B_Si with an additional H near the a-SiO2/a-InGaZnO4 interface, model 2, 3.0 Å into the amorphous SiO2 from interface 1 by DFT-r2SCAN (remark: one site in one model; includes a wider rearrangement of the stack; not checked against measurements) => passivation reaction energy (negative if exothermic) exchanging atoms with H2 molecules (Fermi level at mid-gap of amorphous InGaZnO4) -2.33 eV